BeCN2 (Pc) / DFT-r2SCAN / V/N: 7.2 Å³ per atom
GeS6Ti2Zn (Pnma) / r2SCAN+rVV10 / mass density: 3.58 g/cm³ / signed distance to the hull of all other phases (positive above): 36 meV/atom / E_coh per atom: 4.53 eV atom⁻¹ / D(EF): 0.06 per eV per atom
Fe2GaTi (I4/mmm), double counting: fixed, bands: r2scan, kelvin: 600 / r2SCAN+DMFT at 600 K with a fixed double counting / minimum of the magnetic-ion character at the VBM and at the CBM (DMFT, 0 if gapless or if the gap is set by a wide band): 0.00 %
Fe7GaRh4 (P-3m1) / DFT-r2SCAN / ΔEf: -0.29 eV atom⁻¹